Computed values

crystal; symmetry; system; theory; average volume per atom [Å³/atom]
rhombohedral BeCdZn2S4; R3m, rhombohedral; -3% biaxial strain parallel to (0001); MACE-MPA-0 (machine-learned potential); 19.3